| crystal | case | functional | remark | result |
|---|---|---|---|---|
| OH⁻ formation from gaseous GeH(OH)2 by electron-induced ion-pair dissociation, leaving GeH(OH)⁺ | - | r2SCAN-D4//ωB97X-D3(BJ) | not checked against measurements | thermochemical threshold Eth(0 K) 10.15 eV |
| In-Ga-Zn oxide (amorphous, 1:2:1 metal atomic ratio) | Ga atom (neighbours O at 1.85, 1.89, 2.06 and 2.08 Å; H at 1.69 Å; nearest metal Zn at 2.88 Å; 1.69 Å from the defect) at an O vacancy holding one H (charge 0; as H on metal; the missing O was bonded to 2 In, 1 Ga and 1 Zn; nearest metals In at 1.7 Å, Zn at 1.9 Å, Ga at 2.5 Å, In at 2.7 Å and Zn at 3.9 Å) | LAK on r2SCAN geometries | a learned potential made the glass; this form is never the stable one in HSE06 | s-orbital spin population in the atom's PAW sphere 0.026 electrons; p-projected spin density integrated over the atomic PAW sphere 0.030 electrons; d component of the site-projected spin magnetisation (PAW sphere) 0.007 electrons |
| Ge(SiH3)(OH)2–SiH3 + H2O (aqueous Ge–Si cleavage assisted by H3PO4, SiGe cluster model) | explicit solvation by 3 extra waters, 1 molar etchant, direct channel, not via an adduct | r2SCAN-D4/SMD//B3LYP-D4 | this method missed its lab check; the change with temperature is unreliable; a lower path may exist; ωB97M-V's barriers for Ge and SiGe are far above those from measured etch rates | log10 of the per-bond transition state theory rate in s⁻¹ at 80 °C in 1 M etchant -13.3; log10 of the per-bond transition state theory rate in s⁻¹ at 160 °C in 1 M etchant -10.5 |
| Σ3 (110) twist grain boundary in rock-salt TiN | - | DFT (r2SCAN) | not checked against measurements | work of separation per unit area 3.19 J m-2 |